Calculated properties

r2SCAN gives Ca on B's site at the intrinsic stacking fault on (111) in BN (F-43m) (charge state -1) a calcium Bader net charge at the nearest site to the fault plane of 1.32 e, a nearest-neighbor distance of Ca on the site nearest the fault plane of 1.982 Å, a Bader charge of Ca far from the fault of 1.30 e and a nearest-neighbor distance of Ca far from the fault of 1.953 Å.
DD-RSH-CAM predicts that the C interstitial in baddeleyite-type HfO$_{2}$ (remark: a further charge may be stable; a lower state may be missing; this method missed its lab check) has an upper limit of the stable charge-state range of 4 e and a lowest stable charge state q of 0.00 e.
transition-state theory on PBE0-D3(BJ) gives the gas-phase reaction Ti(OMe)4 + H2S → Ti(OMe)3(SH) + MeOH (remark: not checked against measurements; the saddle lies below the separated products; the barrier from the reactants' complex may be much higher) a log10 k$_{eff}$ (s⁻¹) per molecule at 100 Pa co-reactant pressure and 200 °C of -0.4, a log10 k$_{eff}$ (s⁻¹) per molecule at 100 Pa co-reactant pressure and 300 °C of 0.1 and a log10 k$_{eff}$ (s⁻¹) per molecule at 100 Pa co-reactant pressure and 400 °C of 0.5.
harmonic transition-state theory on rev-vdW-DF2 predicts that the reaction Ni(Cp)* + H* → Ni* + CpH* on Ni/Si-terminated NiSi(111) (remark: this method missed its lab check on barriers; the saddle is only one stage's, and another may be higher; DFT didn't follow the whole path) has a log10 k$_{fwd}$ (s⁻¹ per site, unit coverages) at 200 °C of -2.1, a log10 k$_{fwd}$ (s⁻¹ per site, unit coverages) at 300 °C of 0.6, a log10 k$_{fwd}$ (s⁻¹ per site, unit coverages) at 400 °C of 2.5 and a log10 of the reverse rate coefficient in s⁻¹ per surface site at 300 °C, for unit coverages of the reacting species of 3.7.
B2GP-PLYP-D3(BJ)//ωB97X-D3(BJ) predicts that the gas-phase dissociation SeH(iPr) → Se(iPr) + H (remark: not checked against measurements) has a BDE at 0 K of 3.13 eV.
transition-state theory on HSE06-D3(BJ)//r2SCAN+rVV10 (no better than guessing on published processes) predicts that the initial uptake of tricarbonyl(trimethylenemethane)ruthenium after the inhibitor butanethiol (100 Pa; a layer with a one-molecule gap in each cell wherever it stays) on (100) face of Cu$_{2}$O with 5.6 bridging OH groups per square nanometer, as a model of natively oxidized copper, against amorphous SiO$_{2}$ with 4.1 OH groups per square nanometer (under 10 Pa of precursor) (remark: r2SCAN+rVV10 missed its lab check on sticking probabilities; first steps on ideal surfaces, not a film's selectivity; one patch of a glass that a learned potential made; the limits are for a further step that takes 1 s or no time; the reference surface relaxed to a lower form; the slab has a lower form; this approach missed its lab check on selectivity; uptake on oxidised Cu may be too low) has a lower limit of log10(uptake rate on oxidized Cu / uptake rate on SiO$_{2}$) at 250 °C of -34.3, a lower limit of log10(uptake rate on oxidized Cu / uptake rate on SiO$_{2}$) at 350 °C of -28.7, an upper limit of log10 of the uptake rate on oxidised Cu over that on SiO$_{2}$ at 250 °C of -32.0 and an upper limit of log10 of the uptake rate on oxidised Cu over that on SiO$_{2}$ at 350 °C of -24.8.
ωB97M-V/SMD//B3LYP-D4 predicts that the cleavage of the Si–Si bond in the Si cluster model SiH(SiH$_{3}$)$_{2}$-SiH$_{3}$ by NH$_{3}$ in water (1 M etchant, +3 explicit H2O, direct reaction, no adduct formed) (remark: this method missed its lab check) has an activation free energy at 25 °C (largest rise from the reactants or any earlier minimum) of 150.5 kJ mol⁻¹, a log10(k$_{Eyring}$/s⁻¹) per bond at 25 °C with 1 mol/L etchant of -13.6 and a decimal logarithm of the second-order Eyring rate coefficient per bond in dm³ mol⁻¹ s⁻¹ at 25 °C and infinite dilution of -13.6.
rev-vdW-DF2 gives the reaction CO2* → CO* + O* on Ru(0001) precovered with 9.8 CO per nm² (1.02 nm² cell) (remark: this method missed its lab check on clean surfaces' barriers; the barrier may be too high, as the path starts above the reactants' lowest state; it binds differently on the clean surface) a TS energy shift, covered minus clean surface, gas-referenced of 0.46 eV.